Calculated properties

Calculations on ScAlN2 (space group R-3m) (-2.4% biaxial strain in the (0001) plane) with PBEsol yield an ε⊥ (normal to the (0001) plane) of 0.894 %.
With PBEsol, we obtain for rhombohedral RbYS2 (space group #166) (under biaxial strain of -1% in the (0001) plane) an ε⊥ (normal to the (0001) plane) of 0.627 %.
With PBEsol, we obtain for L11 PtCu (under biaxial strain of +2% in the (0001) plane) an ε⊥ (normal to the (0001) plane) of -1.656 %.
Calculations on wurtzite zinc monosulfide (space group #186) (under biaxial strain of +1.5% in the (0001) plane) with PBEsol yield an ε⊥ (normal to the (0001) plane) of -0.916 %.
With r²SCAN, we obtain for trigonal CaZn2Sb2 (space group #164) (under biaxial strain of +2% in the (0001) plane) an ε⊥ (normal to the (0001) plane) of -1.361 %.
Calculations on trigonal SrGaGeH (space group #156) (under biaxial strain of +2% in the (0001) plane) with PBEsol yield an ε⊥ (normal to the (0001) plane) of -1.277 %.
Calculations on wurtzite ZnO (space group P63mc) (-0.5% biaxial strain in the (0001) plane) with PBEsol yield an ε⊥ (normal to the (0001) plane) of 0.505 %.
Calculations on kotulskite (PdTe) (space group P63/mmc) (-0.75% biaxial strain in the (0001) plane) with PBEsol yield an ε⊥ (normal to the (0001) plane) of 0.779 %.
With PBEsol, we obtain for trigonal ordered AlP0.5Sb0.5 (space group #156) (under biaxial strain of -3% in the (0001) plane) an ε⊥ (normal to the (0001) plane) of 1.557 %.
With r²SCAN, we obtain for hexagonal ordered Si0.5Sn0.5 (space group #187) (under biaxial strain of -0.8% in the (0001) plane) an ε⊥ (normal to the (0001) plane) of 0.255 %.
Calculations on rhombohedral magnesium germanium nitride (space group #166) (under biaxial strain of +3% in the (0001) plane) with PBEsol yield an ε⊥ (normal to the (0001) plane) of -0.753 %.
Calculations on rhombohedral carbon (space group #166) (under biaxial strain of -3% in the (0001) plane) with rev-vdW-DF2 yield an ε⊥ (normal to the (0001) plane) of -0.787 %.
Calculations on hexagonal close-packed osmium (under biaxial strain of +1.6% in the (0001) plane) with PBEsol yield an ε⊥ (normal to the (0001) plane) of -0.856 %.
With PBEsol, we obtain for rhombohedral ordered Mg0.5Zn0.5Se (space group #166) (under biaxial strain of +1% in the (0001) plane) an ε⊥ (normal to the (0001) plane) of -0.652 %.
With PBEsol, we obtain for AlB2-type yttrium diboride (under biaxial strain of -1.2% in the (0001) plane) an ε⊥ (normal to the (0001) plane) of 0.582 %.
Calculations on rhombohedral magnesium carbodiimide (space group #166) (under biaxial strain of +2.4% in the (0001) plane) with r²SCAN yield an ε⊥ (normal to the (0001) plane) of -0.701 %.
Calculations on Ti2AlN MAX phase (under biaxial strain of +2.4% in the (0001) plane) with PBEsol yield an ε⊥ (normal to the (0001) plane) of -1.441 %.
With PBEsol, we obtain for rhombohedral germanium carbide (space group #166) (under biaxial strain of -2.4% in the (0001) plane) an ε⊥ (normal to the (0001) plane) of 0.449 %.
With PBEsol, we obtain for hexagonal titanium diboride (under biaxial strain of +1% in the (0001) plane) an ε⊥ (normal to the (0001) plane) of -0.465 %.
Calculations on PdTe2 (space group P-3m1) (+1.6% biaxial strain in the (0001) plane) with PBEsol yield an ε⊥ (normal to the (0001) plane) of -1.806 %.
With PBEsol, we obtain for MgZnO2 (space group P3m1) (+1% biaxial strain in the (0001) plane) an ε⊥ (normal to the (0001) plane) of -1.279 %.
With PBEsol, we obtain for w-indium mononitride (under biaxial strain of -1.5% in the (0001) plane) an ε⊥ (normal to the (0001) plane) of 1.176 %.
With PBEsol, we obtain for magnesite (MgCO3) (space group R-3c) (-1% biaxial strain in the (0001) plane) an ε⊥ (normal to the (0001) plane) of 0.834 %.
With PBEsol, we obtain for layered hexagonal MgMoN2 (under biaxial strain of +2% in the (0001) plane) an ε⊥ (normal to the (0001) plane) of -0.664 %.
With PBEsol, we obtain for α-zirconium (under biaxial strain of +2% in the (0001) plane) an ε⊥ (normal to the (0001) plane) of -1.697 %.
With PBEsol, we obtain for trigonal GaBNP (space group #156) (under biaxial strain of -3% in the (0001) plane) an ε⊥ (normal to the (0001) plane) of 0.726 %.
With PBEsol, we obtain for rhombohedral molybdenum diboride (under biaxial strain of +1% in the (0001) plane) an ε⊥ (normal to the (0001) plane) of -0.489 %.
Calculations on hcp Re (space group P63/mmc) (+1.2% biaxial strain in the (0001) plane) with PBEsol yield an ε⊥ (normal to the (0001) plane) of -0.864 %.
With PBEsol, we obtain for anti-CdI2-type ditantalum carbide (under biaxial strain of -2.4% in the (0001) plane) an ε⊥ (normal to the (0001) plane) of 1.433 %.
With PBEsol, we obtain for InAlP2 (space group P3m1) (+0.8% biaxial strain in the (0001) plane) an ε⊥ (normal to the (0001) plane) of -0.419 %.
With PBEsol, we obtain for ZnSiN2 (space group R3m) (-1.5% biaxial strain in the (0001) plane) an ε⊥ (normal to the (0001) plane) of 0.797 %.
With PBEsol, we obtain for rhombohedral InBPSb (space group #160) (under biaxial strain of +3% in the (0001) plane) an ε⊥ (normal to the (0001) plane) of -1.142 %.